GaB₄As₅ in Imm2, no. 44 by r2SCAN-L (remark: doubtful) → hole eff. mass (directional harmonic avg.) 0.257 mₑ